Calculated properties

crystal; space group; system; functional; remark; result
hafnium zirconate (HfZrO4); P-1; Ga_Zr defect, ordered alloy; DD-RSH-CAM; this method missed its lab check; highest stable charge state 1 e
zinc-blende gallium monoarsenide; F-43m; Pb_Ga defect; DD-RSH-CAM; this method missed its lab check; highest stable charge state 1 e
cristobalite-like GeSe2; I-42d; Cr on Ge's site; r2SCAN+rVV10 with HSE06 band edges; this method missed its lab check; "highest stable charge state 1 e; minimum stable charge state -2 e"
α-diarsenic triselenide; -; B_Se defect, 4e position, CN = 2 (As), average neighbour distance 2.41 Å; DD-RSH-CAM; a lower state may be missing; "highest stable charge state 1 e; minimum stable charge state -1 e"
wurtzite ZnO; P63mc; C on O's site; HSE06 hybrid DFT; a further charge may be stable; "highest stable charge state 4 e; minimum stable charge state -1 e"
zinc-blende gallium monophosphide; F-43m; S_P defect; HSE06 hybrid DFT; this method missed its lab check; "highest stable charge state 1 e; minimum stable charge state 0.00 e"
tritantalum pentanitride (Ta3N5); Cmcm; Cr_i defect; r2SCAN with HSE06 band edges; "a lower state may be missing; a further charge may be stable"; "highest stable charge state 6 e; minimum stable charge state 0.00 e"
β-trisilicon tetranitride; -; Li_i defect; HSE06 hybrid DFT; "a lower state may be missing; a further charge may be stable; this method missed its lab check"; "highest stable charge state 1 e; minimum stable charge state 0.00 e"
Ge substituting for W in free-standing monolayer 2H-WSe2; -; -; dielectric-dependent range-separated hybrid r2SCAN; -; "most positive stable charge state 1 e; lowest stable charge state -2 e"
t-zirconium(IV) oxide; -; C_i defect; r2SCAN with HSE06 band edges; "a further charge may be stable; a lower state may be missing"; "highest stable charge state 4 e; minimum stable charge state 0.00 e"
zinc-blende GeSi; F-43m; Pd on Si's site; HSE06 hybrid DFT; a further charge may be stable; "highest stable charge state 0.00 e; minimum stable charge state -1 e"
cubic SrTiO3; Pm-3m; Cl on O's site; HSE06 hybrid DFT; "a further charge may be stable; this method missed its lab check"; "highest stable charge state 1 e; minimum stable charge state 0.00 e"
wurtzite aluminium nitride; P63mc; Mg_i defect; r2SCAN with HSE06 band edges; "a further charge may be stable; a lower state may be missing; a charge may not be stable"; "highest stable charge state 2 e; minimum stable charge state 0.00 e"
GaAl7N8; Cm; Ta_Ga defect, ordered alloy; HSE06 hybrid DFT; -; "highest stable charge state 2 e; minimum stable charge state -1 e"
cuprite (red copper oxide); -; Be_Cu defect; r2SCAN with HSE06 band edges; this method missed its lab check; "highest stable charge state 1 e; minimum stable charge state -1 e"
substitutional Mo on the Zr site in freestanding 1T-ZrS2 monolayer; -; -; dielectric-dependent range-separated hybrid r2SCAN; -; "most positive stable charge state 2 e; lowest stable charge state -1 e"
zinc-blende InSb; F-43m; interstitial Cu; r2SCAN+rVV10 with HSE06 band edges; "a lower state may be missing; this method missed its lab check"; "highest stable charge state 1 e; minimum stable charge state 0.00 e"
3C-carborundum; -; Y_C defect; DD-RSH-CAM; this method missed its lab check; "highest stable charge state 4 e; minimum stable charge state 0.00 e"
CuAu-ordered GaAlAs2; P-4m2; Cd on Ga's site, an ordered alloy; r2SCAN with HSE06 band edges; this method missed its lab check; "highest stable charge state 0.00 e; minimum stable charge state -1 e"
wurtzite CdSe; P63mc; Mo on Cd's site; DD-RSH-CAM; -; "highest stable charge state 2 e; minimum stable charge state 0.00 e"
InAl7N8; Cm; Hf_Al defect, ordered compound, not a random alloy, Wyckoff site 4b, 4 × N at d_avg = 1.89 Å; DD-RSH-CAM; "a lower state may be missing; a further charge may be stable; this method missed its lab check"; "highest stable charge state 1 e; minimum stable charge state 0.00 e"
silicon carbodiimide nitride (Si2CN4); Aea2; Al_i defect; DD-RSH-CAM; "a lower state may be missing; this method missed its lab check"; highest stable charge state 3 e
OH group replacing one Se atom in a suspended 1T-PtSe2 monolayer; -; -; dielectric-dependent range-separated hybrid r2SCAN; -; "most positive stable charge state 1 e; lowest stable charge state -1 e"
rutile (titanium(IV) oxide); -; F_i defect; r2SCAN with HSE06 band edges; "a lower state may be missing; the guest may have taken a host atom's site"; highest stable charge state 1 e